compound, case, theory, remark, result
O-site N in amorphous Ga-Zn mixed oxide ([Ga]:[Zn] = 5:1), site mean, DFT-HSE06, "a learned potential made the glass; not checked against measurements, and a related check on crystals missed", "reaction energy of filling the O vacancy (negative if favourable) (from ½N2, charge 0 when empty and -1 when filled, Fermi level at the conduction band minimum) -0.61 eV"
O-site F in amorphous Ga-Zn mixed oxide ([Ga]:[Zn] = 1:1), site mean, HISS, a learned potential made the glass; not checked against measurements, "reaction energy of filling the O vacancy (negative if favourable) (from ½F2, charge 0 when empty and +1 when filled, Fermi level at the conduction band minimum) -3.89 eV; reaction energy of filling the O vacancy (negative if favourable) (from ½F2, charge +2 when empty and +1 when filled, Fermi level at the conduction band minimum) -5.81 eV"